- GdWN3 (P21/m): DFT (r2SCAN) average volume of gadolinium atoms by Bader partitioning 16.1 Å3, average volume of tungsten atoms by Bader partitioning 11.6 Å3, average volume of nitrogen atoms by Bader partitioning 17.1 Å3
- NS2Ti6 (C2/m): DFT (r2SCAN) average volume of titanium atoms by Bader partitioning 12.2 Å3, average volume of nitrogen atoms by Bader partitioning 11.5 Å3, average volume of sulfur atoms by Bader partitioning 18.8 Å3
- F10PuRb4 (C2/m): r²SCAN+U average volume of rubidium atoms by Bader partitioning 25.5 Å3, average volume of plutonium atoms by Bader partitioning 13.9 Å3, average volume of fluorine atoms by Bader partitioning 15.9 Å3
- CrPt2Rh5 (I4/mmm): DFT (r2SCAN) average volume of chromium atoms by Bader partitioning 9.5 Å3, average volume of rhodium atoms by Bader partitioning 14.2 Å3, average volume of platinum atoms by Bader partitioning 15.7 Å3
- Ba4GeSb (C2/c): DFT (r2SCAN) average volume of barium atoms by Bader partitioning 39.9 Å3, average volume of germanium atoms by Bader partitioning 44.9 Å3, average volume of antimony atoms by Bader partitioning 62.7 Å3
- AuBa4Ir (C2/c): r²SCAN+rVV10 average volume of barium atoms by Bader partitioning 43.4 Å3, average volume of iridium atoms by Bader partitioning 43.5 Å3, average volume of gold atoms by Bader partitioning 46.0 Å3
- Bi2TiZr6 (P-62m): DFT (r2SCAN) average volume of zirconium atoms by Bader partitioning 19.9 Å3, average volume of titanium atoms by Bader partitioning 22.0 Å3, average volume of bismuth atoms by Bader partitioning 33.6 Å3
- Br6KNa2Sc (R3): r²SCAN+rVV10 average volume of potassium atoms by Bader partitioning 21.5 Å3, average volume of sodium atoms by Bader partitioning 9.7 Å3, average volume of scandium atoms by Bader partitioning 10.5 Å3, average volume of bromine atoms by Bader partitioning 41.9 Å3
- NpSn2Cl8 (C2/m): r²SCAN+rVV10 average volume of neptunium atoms by Bader partitioning 18.5 Å3, average volume of tin atoms by Bader partitioning 22.3 Å3, average volume of chlorine atoms by Bader partitioning 31.8 Å3
- AgRb2Te4V (Fddd): r²SCAN+rVV10 average volume of rubidium atoms by Bader partitioning 29.4 Å3, average volume of silver atoms by Bader partitioning 24.0 Å3, average volume of vanadium atoms by Bader partitioning 12.6 Å3, average volume of tellurium atoms by Bader partitioning 47.5 Å3
- Co3Rh2 (C2/m): DFT (r2SCAN) average volume of cobalt atoms by Bader partitioning 10.7 Å3, average volume of rhodium atoms by Bader partitioning 15.0 Å3
- TiCu2Zn2 (Immm): DFT (r2SCAN) average volume of titanium atoms by Bader partitioning 11.4 Å3, average volume of copper atoms by Bader partitioning 13.5 Å3, average volume of zinc atoms by Bader partitioning 14.6 Å3
- BaBr9Cs3Ge2 (P-3m1): r²SCAN+rVV10 average volume of cesium atoms by Bader partitioning 42.8 Å3, average volume of barium atoms by Bader partitioning 26.8 Å3, average volume of germanium atoms by Bader partitioning 16.9 Å3, average volume of bromine atoms by Bader partitioning 41.4 Å3
- Br2FGd (P63/mmc): r²SCAN+rVV10 average volume of gadolinium atoms by Bader partitioning 15.3 Å3, average volume of bromine atoms by Bader partitioning 35.3 Å3, average volume of fluorine atoms by Bader partitioning 11.1 Å3
- V2Pd9In (P4/mmm): DFT (r2SCAN) average volume of vanadium atoms by Bader partitioning 10.1 Å3, average volume of palladium atoms by Bader partitioning 16.2 Å3, average volume of indium atoms by Bader partitioning 14.6 Å3
- Ir2NdSi2 (P4/nmm): DFT (r2SCAN) average volume of neodymium atoms by Bader partitioning 17.7 Å3, average volume of iridium atoms by Bader partitioning 23.0 Å3, average volume of silicon atoms by Bader partitioning 11.1 Å3